barium ruthenium iridium germanide (BaRuIrGe2) (I-4m2, tetragonal) by PET-OMat-S (machine-learned potential) -> cell volume per atom 21.7 Å^3/atom
Zr-Pt compound ZrPt8 (I4/mmm, tetragonal) by GGA-PBEsol -> cell volume per atom 15.4 Å^3/atom
InGa5P4As2 (Cm) by GGA-PBEsol -> cell volume per atom 21.8 Å^3/atom
manganese aluminum silicide (Mn2Al3Si2) (Cm, monoclinic) by SevenNet-0 (machine-learned potential) -> cell volume per atom 13.1 Å^3/atom
magnesium zinc oxide (Mg3ZnO4) (Cm, monoclinic) by r²SCAN+D3(BJ) -> cell volume per atom 11.7 Å^3/atom
KSrBr3 (Cmcm) by r²SCAN+rVV10 -> cell volume per atom 34.4 Å^3/atom
Hf1 Se4 Te1 (P2/m, monoclinic) by rVV10 -> cell volume per atom 27.5 Å^3/atom
Ba1 O1 S2 (Aea2, orthorhombic) by GGA-PBEsol -> cell volume per atom 25.9 Å^3/atom